zinc blende GeSi (F-43m), complex formed by P replacing Si and interstitial F, alloy with ordered site occupancies, energetically preferred defect structure taken separately for each charge | HSE06 (remark: not checked against measurements) | V_rel (q = 0) 4.4 Å³ | min. slope of formation energy vs. (001) biaxial tensile strain across orientational variants of the defect, charge 0 -31 meV/% | (dE_f/dε_∥)_max over orientations, (001) biaxial strain, tension positive, q = 0 -29 meV/% | dE_f/dε for uniaxial stress ∥ [110] (ε > 0 in tension, q = 0, min. over orientations) -26 meV/% | highest slope of formation energy vs. tensile strain among defect orientations, uniaxial stress along [110], charge 0 -3 meV/%
hexagonal La₂O₃, interstitial N, ground-state configuration along the migration path | r2SCAN (remark: not checked against measurements) | relaxation volume for q = -3, EF at the VBM 14.9 Å³ | V_rel (q = -3, EF = CBM) 14.0 Å³
diamond cubic Si, Ge-vacancy complex, ground-state configuration in each charge state | r2SCAN | relaxation volume for q = +1, EF at the VBM -6.6 Å³ | V_rel (q = +1, EF = CBM) -9.5 Å³ | minimum dE_f/dε over defect orientations for biaxial tensile strain in the (001) plane, q = +1, EF at the VBM 25 meV/% | (dE_f/dε_∥)_max over orientations, (001) biaxial strain, tension positive, q = +1, EF = E_VBM 64 meV/% | rate of change of the formation energy with uniaxial-stress tensile strain along [110], q = +1, Fermi energy at the valence band edge, lowest value over orientations -21 meV/% | formation energy change per unit tensile strain under [110] uniaxial stress, highest value over orientations, q = +1, EF at the valence band maximum 62 meV/%
Pt (Fm-3m), interstitial Cl (Clᵢ) diffusion, highest-energy TS for 3D migration, Cl neighbors: 6 Pt | r2SCAN (remark: run without spin, though r2SCAN would give the crystal moments; rough, from a coarse k-mesh) | Ω_rel 26.3 Å³